{"formula": "Co3ZnF8", "sg": "P2/m", "case": "+3% strain applied along the [010] axis", "xc": "HSE03", "total magnetic moment per atom [Bohr magnetons per atom]": 0.8}
{"formula": "CdMn3Te4", "sg": "P-3m1", "xc": "r2SCAN+rVV10", "remark": "not the ground state", "total magnetic moment per atom [Bohr magnetons per atom]": 1.8}
{"formula": "CdZn3Cr4O12", "sg": "Im-3", "xc": "r2SCAN", "total magnetic moment per atom [Bohr magnetons per atom]": 0.4}
{"formula": "FePd3Cu3Al", "sg": "P-4m2", "case": "+2.4% biaxial (001) strain at constant perpendicular cell length", "xc": "PBEsol", "total magnetic moment per atom [Bohr magnetons per atom]": 0.5}
{"formula": "Na2MnZnSb2", "sg": "P-4m2", "case": "biaxially strained by +1% in the (001) plane", "xc": "PBE", "total magnetic moment per atom [Bohr magnetons per atom]": 0.0}
{"formula": "K2Mn2Ta4O13", "sg": "C2/m", "xc": "PBE+U", "total magnetic moment per atom [Bohr magnetons per atom]": 0.5}
{"formula": "CsCl-type FeRh", "case": "biaxially strained by -1.5% in the (001) plane", "xc": "PBEsol", "total magnetic moment per atom [Bohr magnetons per atom]": 2.1, "experiment": "unstrained FeRh (CsCl-type, Pm-3m): saturation moment per atom 1.85 μB (polycrystal, 52.0 at.% Rh; high-temperature ferromagnetic phase, extrapolated to 0 K, magnetization)"}
{"formula": "BaMn2As2", "sg": "I4/mmm", "case": "external pressure of 20 GPa", "xc": "SCAN", "total magnetic moment per atom [Bohr magnetons per atom]": 0.8}
{"formula": "CoPtAsI", "sg": "P3m1", "xc": "PBEsol", "total magnetic moment per atom [Bohr magnetons per atom]": 0.0}
{"formula": "Co4MgGe", "sg": "P-6m2", "case": "external pressure of 5 GPa", "xc": "PBE", "remark": "doubtful", "total magnetic moment per atom [Bohr magnetons per atom]": 0.6}
{"formula": "Mn3Fe3GaGe", "sg": "P4mm", "case": "biaxially strained by +2.25% in the (001) plane", "xc": "LDA", "total magnetic moment per atom [Bohr magnetons per atom]": 1.7}
{"formula": "HfZr2TiS8", "sg": "Pmm2", "xc": "PBEsol", "total magnetic moment per atom [Bohr magnetons per atom]": 0.0}